When the (112̄6) Zr₃O surface (R32) is calculated with DFT (r2SCAN), the H adsorption energy (r2SCAN) is -1.40 eV.
When the (210) OsZrSi surface (Pnma) is calculated with DFT (r2SCAN), the H adsorption energy (r2SCAN) is -0.915 eV.
We ran DFT (r2SCAN) on the (211) Pd₃NaO₄ surface (Pm3̄n) and found that its H adsorption energy (r2SCAN) is -1.66 eV, its *CO adsorption energy ΔE from r2SCAN is -2.148 eV and its ΔE(H*) − ΔE(CO*) computed with r2SCAN is 0.48 eV.
We ran DFT (r2SCAN) on the (110) Heusler SnFeCo₂ surface (Fm3̄m) (slab: large) and found that its H adsorption energy (r2SCAN) is -0.73 eV, its S adsorption energy (r2SCAN) is -2.235 eV and its E_ads(H) − E_ads(S) (r2SCAN) is 1.50 eV.
We ran DFT (r2SCAN) on the (101) Pd₂SrSb surface (Pnma) and found that its H adsorption energy (r2SCAN) is -0.84 eV, its *CO adsorption energy ΔE from r2SCAN is -1.858 eV and its ΔE(H*) − ΔE(CO*) computed with r2SCAN is 1.02 eV.
When the (010) AlCo₃Mn₂ surface (Cmmm) is calculated with DFT (r2SCAN), the H adsorption energy (r2SCAN) is -0.90 eV, the N adsorption energy (r2SCAN) is -1.17 eV and the E_ads(H) − E_ads(N) (r2SCAN) is 0.27 eV.
When the (0001) hcp cobalt surface is calculated with DFT (r2SCAN), the H adsorption energy (r2SCAN) is -0.59 eV, the S adsorption energy (r2SCAN) is -1.901 eV and the E_ads(H) − E_ads(S) (r2SCAN) is 1.31 eV.
We ran DFT (r2SCAN) on Zr₂O (P312) (remark: −1.07 eV on another face) and found that its H adsorption energy (r2SCAN) is -1.35 eV.
We ran DFT (r2SCAN) on the (110) GaMn₃Cr₂ surface (P4/mmm) (slab: large) and found that its H adsorption energy (r2SCAN) is -0.559 eV.
We ran DFT (r2SCAN) on the (107) Ga₁₀NiCe₂ surface (I4/mmm) and found that its H adsorption energy (r2SCAN) is -0.45 eV, its N adsorption energy (r2SCAN) is -0.76 eV and its E_ads(H) − E_ads(N) (r2SCAN) is 0.31 eV.
We ran DFT (r2SCAN) on the (001) AuNb surface (P4/nmm) (slab: large) and found that its H adsorption energy (r2SCAN) is -0.21 eV, its N adsorption energy (r2SCAN) is -0.89 eV and its E_ads(H) − E_ads(N) (r2SCAN) is 0.68 eV.
When the (101̄4) TaHfC₂ surface (R3̄m) is calculated with DFT (r2SCAN), the H adsorption energy (r2SCAN) is 0.10 eV, the N adsorption energy (r2SCAN) is 0.30 eV and the E_ads(H) − E_ads(N) (r2SCAN) is -0.20 eV.